Computed values

Compound & Space group & System & Theory & Remark & Result \\
\hline
methylated silica glass (SiCOH) with three Si atoms per methyl group (simulation cell Si$_{30}$C$_{10}$O$_{55}$H$_{30}$) & - & reaction Si-O + CH3OH → Si-OCH3 + H-O of one molecule with one Si-O bond, one 1.63 Å bond chosen for a low-energy final state, first coordination shell 3 O + 1 C around the attacked Si and 2 Si around the leaving O, whose bond angle is 151° & r2SCAN+rVV10 & not checked against measurements; the glass is a bond-switching model & energy of the molecule beside the bond before it reacts (relative to the free gas and the empty glass) -0.24 eV \\
amorphous SiO$_2$ surface with 1.4 free OH/nm² & - & etch step (*O)Si(OH)3 + H2O(g) + H2O(g) → *OH + H2O(g) + Si(OH)4(g) (H2O breaking the last Si-O back bond, with a second H2O as the proton's relay; once the site has reacted with 2 H2O), scission of the 1.64 Å bond at the Si with starting Si-O bonds of 1.62, 1.62, 1.63 and 1.64 Å, in-plane cell area 1.45 nm² & r2SCAN+rVV10 & not checked against measurements; one patch of a glass that a learned potential made; one site of one small amorphous model; the surface is metastable, as it has a lower form & co-adsorption energy of both molecules before reaction (negative if bound) -1.33 eV; reaction energy (from the separated reactants to the separated products) 0.95 eV; reaction energy (from the separated reactants to the adsorbed products, before desorption) -0.93 eV; desorption energy of both gaseous products 1.88 eV \\
bare TiN(100) & - & ordered monolayer of the thiol C8H18S (R-SH → RS* + ½ H2, R = octyl) & r2SCAN+rVV10 on rev-vdW-DF2 geometries & not checked against measurements; a small difference, which magnifies errors & reaction energy per added molecule (on going from 3.20 to 3.74 per nm², negative if favourable) -1.5 eV \\
wurtzite GaN co-doped with Zn (16.7% of cation sites) and Si (16.7% of cation sites) & - & biaxially strained (+2%) (0001) film, single Ga$_{32}$Zn$_8$Si$_8$N$_{48}$ SQS, coherent polarization reversal through the layered hexagonal phase & r2SCAN+rVV10 & - & mean travel of the anions relative to the cations 1.208 Å; effective charge of an anion over its travel -3.04 e \\
clean m-ZrO$_2$($\bar{1}$11) & - & F atom (in C5HF6O2; bonded to C; one of 6 alike) of reacted hexafluoroacetylacetone (enol) (split into C5HF6O2 (on Zr) and H (on O)), surface coverage 0.75 nm⁻² & HSE06 ΔSCF on r2SCAN+rVV10 geometries & not checked against measurements; other products may be lower & core-level F 1s binding-energy shift (relative to F bonded to C in gaseous Hhfac, a mean over 6 such atoms) -1.21 eV \\
4H-SiC (P63mc) with Mn on 2.78% of the Si sites (1.3×10²¹ cm⁻³) & - & periodic array of neutral dopants, site beside 4 C (quasi-cubic), at the undoped r2SCAN lattice, site symmetry 3m, no spin-orbit coupling & TASK on r2SCAN geometries & not checked against measurements; another form is close in energy, and other methods may prefer it & shift on doping of the lowest level into which the conduction band edge splits (minority spin) -0.178 eV; spectral weight of the lowest level into which the conduction band edge splits (minority spin) 53 %; shift on doping of the second-lowest level into which the conduction band edge splits (minority spin) 0.131 eV; spectral weight of the second-lowest level into which the conduction band edge splits (minority spin) 33 % \\
substrate-free film of 6 cation layers cut parallel to (001) from crystalline TiO$_2$ of the α-PbO$_2$ structure type (Pbcn) & - & Miller indices referred to a 4.5 × 5.5 × 4.9 Å cell, 2×1 surface cell, 5 H$_2$O adsorbed per 50 Å² cell on each surface & r2SCAN+rVV10 & not checked against measurements & spacing between cation layers 1 and 2 (counted from the surface, mean of both faces) 2.446 Å; spacing between cation layers 2 and 3 (counted from the surface, mean of both faces) 2.450 Å; spacing between cation layers 3 and 4 (counted from the surface, mean of both faces) 2.436 Å \\
amorphous La$_2$O$_3$ network & - & reaction La-O + HBr → La-Br + H-O of one molecule with one La-O bond, one typical site: 2.41 Å bond, attacked La with 6 O neighbors, leaving O with 4 La neighbors, angles to the bond 95°, 98° and 110° & PBE0-D3(BJ) on r2SCAN+rVV10 geometries & a learned potential made the glass; the molecule falls apart with no barrier; the attacked bond doesn't fully break & theoretical gap of the cell at Γ (in the product) 5.59 eV \\
an O vacancy in amorphous Ga-Zn oxide (Ga:Zn = 1:1) & - & 162-atom sample no. 4 & HSE06 + transition-state theory with r2SCAN prefactors & a learned potential made the glass; not checked against measurements; corrected for the glass's own relaxation & log10 of the defect's diffusivity in cm²/s (at 100 °C, Fermi level at the conduction band minimum, with trapping at charge 0) -27.6; log10 of the defect's diffusivity in cm²/s (at 200 °C, Fermi level at the conduction band minimum, with trapping at charge 0) -21.6; log10 of the defect's diffusivity in cm²/s (at 300 °C, Fermi level at the conduction band minimum, with trapping at charge 0) -17.9; log10 of the defect's diffusivity in cm²/s (at 400 °C, Fermi level at the conduction band minimum, with trapping at charge 0) -15.4 \\
Sn(CH$_3$O)(CH$_3$)$_3$···CH$_3$OH precursor complex on the gas-phase protolysis pathway to Sn(CH$_3$O)$_2$(CH$_3$)$_2$ + CH$_4$ & - & in the singlet electronic state & PW6B95-D3(BJ)//ωB97X-D3(BJ) & not checked against measurements & enthalpy at 298 K relative to the separated reactants -31.2 kJ/mol \\
amorphous oxide of In and Ga in the atomic ratio 1:5 & - & O atom (bonded to 3 Ga; 2.87 Å from the defect) at an O vacancy (charge +2; the missing O was bonded to 3 Ga; nearest metals Ga at 2.2 Å, Ga at 2.6 Å, Ga at 2.9 Å, Ga at 3.1 Å and Ga at 3.1 Å) & HSE06 on r2SCAN geometries & such values missed their lab check; a learned potential made the glass & quadrupole coupling C_Q of ¹⁷O 5.11 MHz \\
monoclinic HfO2 & P21/c & Si on Hf's site next to Zr on Hf's site, charge +1, spin 1/2, about C1 symmetry, nucleus: Hf with 7 O at 2.02 to 2.27 Å, 2.15 Å from the atom with the most spin & PBEsol on HSE06 geometries & - & net spin on the atom (in its Voronoi cell) -0.001 electrons \\